r²SCAN molecular dynamics run on BN, knocked-on nitrogen atom, hexagonal BN structure, bonded to 3 B, 192-atom cell at 0 K, at r2SCAN+rVV10's lattice, kicked about 3° off [10-10], 57° from pointing at a bonded neighbour, on a line that passes 0.1 Å from the B atom 2.9 Å ahead, one trajectory after a recoil of 32.6 eV finished: distance of the struck atom from its site (at 27.13 fs) = 2.33 Å, distance of the struck atom from its site (at 38.39 fs) = 2.71 Å, distance of the struck atom from its site (at 58.36 fs) = 2.77 Å, distance of the struck atom from its site (at 88.23 fs) = 2.63 Å, distance of the struck atom from its site (at 131.4 fs) = 2.60 Å, distance of the struck atom from its site (at 195.87 fs) = 2.62 Å